First-principles data

At the PBEsol level, a (101)-oriented Si₂TaTi₂ surface (P4/mbm) (9.0 Å film) shows a D(E) averaged from about 0.2 eV below to about 0.2 eV above E_F of 0.706 states/eV per atom.